r2SCAN+rVV10 run on Si(001)-2×1 with all other surface sites capped by H, band of the Ge-H stretch of GeH2 bonded to two Si (the lower in wavenumber of 2 such; one mode per cell) at the reacting site before the step Cl* + H* → HCl(g) (with one atom from each of two neighbouring top atoms that aren't dimerised (GeH-Cl and GeH-H); each site atom also has an outer H), computational cell 2.4 nm² in area finished: harmonic frequency ω = 2082 cm^-1, anharmonic frequency (Morse estimate) = 2003 cm^-1, ω_harm (D in place of H) = 1481 cm^-1
rev-vdW-DF2 run on α-cristobalite SiO2(101) with 4.9 single silanols per nm², band of the scissor of CH2 bonded to C and Si (one mode per cell) at the reacting site after the step O-H* + Si(nPr)(OMe)3 → O-Si(nPr)(OMe)2* + MeOH, 1.6 nm² cell (remark: such values missed their lab check in r2SCAN+rVV10; the product may have lower forms) finished: harmonic frequency ω = 1391 cm^-1
rev-vdW-DF2 run on β-Si3N4(0001) surface terminated with 6.0 NH2 and 6.0 NH per nm², band of the antisymmetric N-H stretch of NH2 bonded to Hf and Si (mixed with the N-H stretch of weakly hydrogen-bonded NH bonded to two Si; one mode per cell) at the reacting site after the step N-H* + Hf(NEtMe)4 → N-Hf(NEtMe)3* + HNEtMe, computational cell 1.5 nm² in area (remark: such values missed their lab check in r2SCAN+rVV10; the product may have lower forms) finished: harmonic frequency ω = 3416 cm^-1